{"formula": "Ag2MnPbTe4", "sg": "I-42m", "case": "on the lattice of Ag2HgPbTe4", "xc": "DFT-PBEsol", "remark": "without LO-TO splitting", "highest zone-center phonon frequency [cm⁻¹]": 208}
{"formula": "tetragonal Nb-Rh-Al compound NbRh2Al3", "sg": "P4/mmm, tetragonal", "case": "(001) biaxial strain, ε = -1%", "xc": "PET-OMat-S (machine-learned potential)", "remark": "without LO-TO splitting", "highest zone-center phonon frequency [cm⁻¹]": 377}
{"formula": "tetragonal Nb-Ru-Ag compound Nb3Ru4Ag", "sg": "I4/mmm, tetragonal", "xc": "DFT-HSE06", "remark": "without LO-TO splitting", "highest zone-center phonon frequency [cm⁻¹]": 276}
{"formula": "hexagonal scandium silver oxide (ScAgO2)", "sg": "P63/mmc, hexagonal", "case": "(0001) biaxial strain, ε = -0.5%", "xc": "DFT-PBEsol", "remark": "without LO-TO splitting", "highest zone-center phonon frequency [cm⁻¹]": 674}
{"formula": "trigonal SrCoO6Br", "sg": "P312, trigonal", "case": "-1% [0001] uniaxial strain", "xc": "DFT-PBEsol", "remark": "without LO-TO splitting", "highest zone-center phonon frequency [cm⁻¹]": 699}
{"formula": "trigonal Al4B2As3Sb3", "sg": "P3m1, trigonal", "xc": "PET-OMat-S (machine-learned potential)", "remark": "without LO-TO splitting", "highest zone-center phonon frequency [cm⁻¹]": 589}
{"formula": "orthorhombic V-Al compound V2Al", "sg": "Cmcm, orthorhombic", "case": "(010) biaxial strain, ε = +1%", "xc": "DFT-PBEsol", "remark": "without LO-TO splitting", "highest zone-center phonon frequency [cm⁻¹]": 388}
{"formula": "monoclinic gold tin bismuth antimonide (Au3Sn6BiSb2)", "sg": "C2/m, monoclinic", "case": "+1.5% [001] uniaxial strain", "xc": "DFT-PBEsol", "remark": "without LO-TO splitting", "highest zone-center phonon frequency [cm⁻¹]": 129}